First-principles data

HgTe [F-43m], -3% biaxial strain in the (001) plane | BEEF-vdW | energy relative to the unstrained cell 6.580 meV/atom | mean in-plane stress, positive in tension -0.949 GPa
HfAgCsF6 [#149], [1-100], [11-20] shear strain component = +2.25% | PET-OMat-S (machine-learned potential) | energy relative to the unstrained cell 0.167 meV/atom | shear stress 0.111 GPa
Bi3SbSe2Te4 [#160], uniaxial [1-100] strain of +1.5% | r2SCAN+D3(BJ) | energy relative to the unstrained cell 1.225 meV/atom | uniaxial stress, positive in tension 0.831 GPa
Ge5SSe3Te [R3m], -1% biaxial strain in the (0001) plane | DFT (LDA) (remark: doubtful: it relaxed to a cell whose proportions differ from the given one's by over 8%) | energy relative to the unstrained cell 1.620 meV/atom | mean in-plane stress, positive in tension -1.162 GPa
MgCdS2 [P-4m2], -3.6% biaxial strain in the (001) plane, other dimensions held | mBEEF | energy relative to the unstrained cell 28.02 meV/atom | mean in-plane stress, positive in tension -5.187 GPa
HfNbCr4 [F-43m], -1.5% biaxial strain in the (110) plane | MACE-MPA-0 (machine-learned potential) | energy relative to the unstrained cell 6.088 meV/atom | mean in-plane stress, positive in tension -4.462 GPa
CdI2-type hafnium(IV) selenide, +0.75% equibiaxial strain in (0001) | DFT (LDA) | energy relative to the unstrained cell 0.784 meV/atom | mean in-plane stress, positive in tension 1.072 GPa
barium aluminum oxide [#182], [1-100], [0001] shear strain component = +3.6% | PET-OMAD-S (machine-learned potential) | energy relative to the unstrained cell 1.129 meV/atom | shear stress 0.819 GPa
chalcopyrite copper thiogallate [#122], +1.5% equibiaxial strain in (001) | DFT-r2SCAN | energy relative to the unstrained cell 2.640 meV/atom | mean in-plane stress, positive in tension 1.491 GPa
PbVO2 [#166], uniaxial [1-100] strain of +3% | DFT-PBEsol (remark: doubtful) | energy relative to the unstrained cell -2.449 meV/atom
GaIn3SeS3 [#6], -1% equibiaxial strain in (001) | DFT-r2SCAN | energy relative to the unstrained cell 0.871 meV/atom | mean in-plane stress, positive in tension -0.571 GPa
beta-tungstia [#60], uniaxial [100] strain of -1% | DFT-r2SCAN | energy relative to the unstrained cell -0.153 meV/atom | uniaxial stress, positive in tension 0.318 GPa
zirconium trisulphide [#11], +3% [010] uniaxial strain, lateral dimensions fixed | DFT (LDA) | energy relative to the unstrained cell 7.616 meV/atom | uniaxial stress, positive in tension 4.414 GPa
AuRbC2 [#123], uniaxial [001] strain of -1.5% | PET-OMat-S+D3(BJ) (machine-learned potential) | energy relative to the unstrained cell 6.858 meV/atom | uniaxial stress, positive in tension -5.775 GPa
ScGaZnO4 [R3m], +1.5% biaxial strain in the (0001) plane, other dimensions held | DFT (LDA) | energy relative to the unstrained cell 6.729 meV/atom | mean in-plane stress, positive in tension 6.284 GPa
InAl2N3 [P-3m1], +0.8% uniaxial strain along [11-20] | DFT-PBEsol | energy relative to the unstrained cell 0.669 meV/atom | uniaxial stress, positive in tension 2.982 GPa
Zn6SeSTe4 [#23], -2.4% (010) biaxial strain, out-of-plane dimension fixed | Stillinger-Weber (force field) (remark: doubtful: it relaxed to a cell whose proportions differ from the given one's by over 8%) | energy relative to the unstrained cell 17.56 meV/atom | mean in-plane stress, positive in tension -5.187 GPa
PbSi3CGe3 [#25], +3.6% equibiaxial strain in (100) | DFT-HSE06 | energy relative to the unstrained cell 31.12 meV/atom | mean in-plane stress, positive in tension 6.418 GPa
ordered CdS0.2Te0.8 [#82], [001], [110] shear strain component = +2.25% | Stillinger-Weber (force field) | energy relative to the unstrained cell 1.342 meV/atom | shear stress 0.590 GPa
2H-zinc monoselenide, -4.5% equibiaxial strain in (10-10) | WC | energy relative to the unstrained cell 30.65 meV/atom | mean in-plane stress, positive in tension -4.755 GPa
BiLaNa2TeS3 [#6], uniaxial [001] strain of -0.5% | DFT (LDA) | energy relative to the unstrained cell 0.127 meV/atom | uniaxial stress, positive in tension -0.255 GPa
PbSe2 [I4/mcm], +0.75% biaxial strain in the (001) plane | DFT (LDA) | energy relative to the unstrained cell 0.867 meV/atom | mean in-plane stress, positive in tension 0.726 GPa
Ga5InBAs7 [#160], uniaxial [0001] strain of -1.5% | PET-OMAD-S+D3(BJ) (machine-learned potential) | energy relative to the unstrained cell 2.005 meV/atom | uniaxial stress, positive in tension -2.035 GPa
Ba2CdTeO6 [R-3], +2.4% biaxial strain in the (0001) plane | r2SCAN+D3(BJ)-ATM | energy relative to the unstrained cell 10.97 meV/atom | mean in-plane stress, positive in tension 4.928 GPa